{"compound": "Cu diffusion along the Σ5 (310)[001] symmetric tilt grain boundary in fcc Au", "method": "DFT-PBEsol", "remark": "the same calculation in r2SCAN missed its lab check", "migration energy of the substitutional copper–gold vacancy complex along [001] [eV]": 0.69, "copper interstitial or interstitialcy migration barrier in the [001] direction [eV]": 0.36, "copper interstitial or interstitialcy migration barrier in the [1-30] direction [eV]": 0.76}